Computed values

## TiWSi4(010) surface (space group Amm2, no. 38), 6.7 Å thick layer
DFT-PBEsol results
density of states N(E) averaged over approximately E_F ± 0.2 eV: 0.593 states/eV per atom

## ordered Mg0.2Zn0.8S(11-20) surface (space group R3m, no. 160), 3.8 Å thick layer
PBEsol+D3(BJ) results
remark: doubtful: it includes the strain energy of another functional's geometry
γ_surf: 0.8 J/m^2

## NaBiTi2O6 (space group C2/m, no. 12)
DFT-PBE results
average Ti nearest-neighbor distance: 1.739 angstrom

## ScRu2 (space group P63/mmc, no. 194), substitutional Ti on the Sc site, Ti doping level: 8.33%
DFT-r2SCAN results
density of states N(E) averaged over approximately E_F ± 0.4 eV: 0.961 states/eV per atom